First-principles data

According to a mean-field microkinetic model on r²SCAN+rVV10//rev-vdW-DF2 (worse than guessing on published processes), thermal ALD of Ru on Ru(0001) from Ru(cod)(CO)3, then HCOOH (doses: 10 Pa for 2 s then 100 Pa for 10 s, with 5 s purges, cod: 1,5-cyclooctadiene) (remark: this model missed its lab check; the model has no sink for the precursor's carbon, so any that stays limits growth; self-limited growth, with solid C favoured) has a net Ru growth per cycle (400 °C) of 1.0 atoms/nm².